| compound | space group | theory | result |
|---|---|---|---|
| YbPdGa2 | Cmcm | DFT (r2SCAN) | mean Bader effective charge QB of Yb 1.41 e; mean Bader effective charge QB of Pd -1.08 e; mean Bader effective charge QB of Ga -0.16 e |
| ScIr₂SiB | #107 | DFT (r2SCAN) | calculated band-gap energy 0.00 eV |
| Ta₄WMn | #123 | DFT (r2SCAN) | calculated band-gap energy 0.00 eV |
| LaAgTe₂ | #113 | r²SCAN+rVV10 | avg. Bader vol. (Ag) 25.4 Å^3; avg. Bader vol. (La) 22.9 Å^3; avg. Bader vol. (Te) 41.8 Å^3 |
| C₁₀H₉N₃O₄ | #2 | r²SCAN+rVV10 | distance to the convex hull 417 meV/atom; cohesive energy Ec 4.90 eV/atom; density 1.63 g/cc |
| AmTiSiO₅ | #9 | r²SCAN+U shifted to the HSE06 gap | calculated absorption threshold measured from the band-gap energy 0.03 eV; direct absorption onset at α = 10 μm⁻¹ 1.10 eV; direct optical absorption coefficient α at λ = 589 nm 2.1 per μm; photovoltaic efficiency limit of a 0.5 μm film from direct optical transitions 24.0 % |
| C₅H₆BiCl₄N | #9 | r²SCAN+rVV10 | formation energy per atom -0.45 eV/atom |
| Cs₂Cu₃HgF₁₂ | #12 | DFT (r2SCAN) | abs(m_spin) on Cu (SOC) 1.04 μB; net spin moment with SOC 1.50 μB per formula unit |